Within optB88-vdW//rev-vdW-DF2, N2* → 2 N* on B-precovered Mo(110) (23.2 B/nm²) (surface cell area 1.12 nm²) (remark: the same calculation in rev-vdW-DF2 missed its lab check on clean surfaces' barriers) is found to have an energy barrier for the surface reaction from the adsorbed initial state of 0.16 eV, an activation energy of the reverse reaction from the separately adsorbed products of 2.42 eV, a transition-state energy referenced to the vapour-phase reactant of -0.42 eV and a ΔEa,app (covered − clean), with gas-phase reference states of 0.51 eV.
Within optB88-vdW//rev-vdW-DF2, Ru(acac)3* → Ru(acac)2* + acac* on H-precovered Ru(0001) (7.5 H/nm²) (1.59 nm² cell, acac: acetylacetonate) (remark: the same calculation in rev-vdW-DF2 missed its lab check on clean surfaces' barriers; DFT didn't follow the whole path) is found to have an energy barrier for the surface reaction from the adsorbed initial state of 0.27 eV.
the surface reaction Al(C2H5)3(a) → Al(C2H5)2(a) + C2H5(a) on Al-terminated θ-CuAl2(001) in the presence of preadsorbed Cl (8.2 atoms nm⁻²) (surface cell area 1.46 nm²) was studied in rev-vdW-DF2 (remark: this method missed its lab check on clean surfaces' barriers; the surface itself rearranges), where its energy barrier for the surface reaction from the adsorbed initial state equals 0.47 eV.
dissociation of adsorbed CH3NH2 into CH2NH2* and H* on Si-terminated NiSi2(111) was studied in rev-vdW-DF2 (remark: this method missed its lab check), where its energy barrier for the surface reaction from the adsorbed initial state equals 2.02 eV and its transition-state energy referenced to the vapour-phase reactant equals 0.94 eV.
Within RPBE//rev-vdW-DF2, the reaction CH2CHCH* → CHCHCH* + H* on Si-terminated MnP-type RhSi(011) (axes b < a < c) is found to have an energy barrier for the surface reaction from the adsorbed initial state of 0.80 eV.
the reaction CHC* → CH* + C* on Ni/Si-terminated NiSi(010) (axes b < a < c) was studied in rev-vdW-DF2 (remark: this method missed its lab check; the saddle has no imaginary mode on a rigid slab; the barrier may be too low, as DFT didn't follow the whole path), where its energy barrier for the surface reaction from the adsorbed initial state equals 0.83 eV.
the reaction Ir(EtCp)(chd)* → Ir(cyclo[C(CHCH3)CHCHCHCH])(chd)* + H* on Ir(211) precovered with 7.7 O per nm² (1.82 nm² cell, chd: 1,3-cyclohexadiene) was studied in RPBE//rev-vdW-DF2 (remark: DFT didn't follow the whole path), where its energy barrier for the surface reaction from the adsorbed initial state equals 2.87 eV and its transition-state energy referenced to the vapour-phase reactant equals 2.87 eV.
Within r2SCAN+rVV10//rev-vdW-DF2, SiHCl(ads) → SiH(ads) + Cl(ads) on CoSi(100) with mixed Co/Si termination (remark: the same calculation in rev-vdW-DF2 missed its lab check; the slab's lower magnetic state isn't used) is found to have an energy barrier for the surface reaction from the adsorbed initial state of 0.20 eV.
dissociation of adsorbed AlClI2 into AlI2* and Cl* on Al-terminated Al3Ti(110) was studied in optB88-vdW//rev-vdW-DF2 (remark: the same calculation in rev-vdW-DF2 missed its lab check), where its energy barrier for the surface reaction from the adsorbed initial state equals 0.17 eV and its transition-state energy referenced to the vapour-phase reactant equals -2.11 eV.
Within rev-vdW-DF2, the surface reaction cyclo[CH2CH2CH2CHCH](ads) → cyclo[CH2CH2CHCHCH](ads) + H(ads) on Al3Sc(111) with mixed Al/Sc termination (remark: this method missed its lab check) is found to have an energy barrier for the surface reaction from the adsorbed initial state of 0.63 eV and a transition-state energy referenced to the vapour-phase reactant of -0.22 eV.
Within r2SCAN+rVV10//rev-vdW-DF2, bond cleavage in Ta(NH)Cl* yielding TaNCl* + H* on ε-TaN(10-11) terminated by N atoms (remark: the same calculation in rev-vdW-DF2 missed its lab check) is found to have an energy barrier for the surface reaction from the adsorbed initial state of 0.84 eV.
Within rev-vdW-DF2, the dissociation of adsorbed CHNHC into adsorbed CNHC and H on Ni(111) (remark: this method missed its lab check) is found to have an energy barrier for the surface reaction from the adsorbed initial state of 0.94 eV.
Within r2SCAN+rVV10//rev-vdW-DF2, the dissociation of adsorbed Rh(CH2CHCH2) into adsorbed Rh(CH2CHCH) and H on Rh(211) (remark: the same calculation in rev-vdW-DF2 missed its lab check; the slab's lower magnetic state isn't used) is found to have an energy barrier for the surface reaction from the adsorbed initial state of 0.47 eV.
Within RPBE//rev-vdW-DF2, the elementary step PtCl(CO)2* → PtCl(CO)* + CO* on Si-terminated PtSi(011) (b < a < c setting) (remark: a bond is so stretched that an adsorbate may be little more than its pieces; the barrier may be too low, as DFT didn't follow the whole path) is found to have an energy barrier for the surface reaction from the adsorbed initial state of 0.51 eV.
the reaction cyclo[CH2CH2CH2CH2CH2]* → cyclo[CH2CH2CH2CH2CH]* + H* on Si-terminated TaSi2(10-12) was studied in r2SCAN+rVV10//rev-vdW-DF2 (remark: the same calculation in rev-vdW-DF2 missed its lab check; the barrier may be too low, as DFT didn't follow the whole path), where its energy barrier for the surface reaction from the adsorbed initial state equals 1.22 eV and its transition-state energy referenced to the vapour-phase reactant equals 0.79 eV.
Within r2SCAN+rVV10//rev-vdW-DF2, the reaction AlCpI2* → AlI2* + (Cp)* on Al/Ni-terminated NiAl(110) (remark: the same calculation in rev-vdW-DF2 missed its lab check) is found to have an energy barrier for the surface reaction from the adsorbed initial state of 0.06 eV and a transition-state energy referenced to the vapour-phase reactant of -1.91 eV.